Calculations on Cs$_{4}$LiNp$_{3}$O$_{12}$ (space group I4/mmm) with r2SCAN+U yield a calculated direct gap E$_{g}$^dir of 1.49 eV and a calculated E$_{g}$ (with SOC) of 0.89 eV.

Calculations on C3HO6Tb (space group Pnma) with r2SCAN+rVV10 yield a m$_{h}$* (∥ a) of 1.0 m_e, a hole effective mass along c of 7.6 m_e and a m$_{h}$* (∥ b) of 28 m_e.

Calculations on Ni$_{4}$PtCu$_{4}$ (space group I4/mmm) with r2SCAN yield an average Bader volume of Ni of 10.8 Å3, an average Bader volume of Pt of 16.7 Å3 and an average Bader volume of Cu of 10.8 Å3.

With r2SCAN, we obtain for La$_{2}$Ru$_{2}$Al (space group Immm) a ħω_p of 4.15 eV, an RMS Fermi velocity of 5.13 ×10⁵ m/s, a resistivity–mean free path product (ρλ) of 15.2 ×10⁻¹⁶ Ω m², a minimum plasma frequency of 3.20 eV, a largest intraband plasma frequency of 5.18 eV and a ρλ product along the best axis of 9.65 ×10⁻¹⁶ Ω m².

Calculations on La$_{3}$Co$_{7}$C$_{2}$ (space group R$\bar{3}$m) with r2SCAN yield a rigidity modulus of 58.0 GPa, a Young's modulus E of 150 GPa, a Poisson's ratio of 0.29, a ρ$_{calc}$ of 8.72 g/cm³, a bulk modulus B of 122 GPa and a Ranganathan–Ostoja-Starzewski anisotropy index of 0.57.

Calculations on LiTl$_{3}$Co$_{2}$Cl$_{8}$ (space group P$\bar{3}$m1) with r2SCAN+U+rVV10 yield a m$_{e}$* of 3.60 m_e.

Calculations on Pd$_{5}$AuGa$_{6}$ (space group Cmmm) with r2SCAN yield a Re ε$_{r}$ at 633 nm wavelength of -8.5 and an ε″(633 nm) of 14.

Calculations on HoYCr$_{2}$O$_{8}$ (space group F222) with r2SCAN+U (remark: 4f levels left out) yield an E_above_hull of 1 meV per atom, a ρ$_{calc}$ of 5.15 g/cm³ and a net non-4f magnetic moment of 2 μB per formula unit.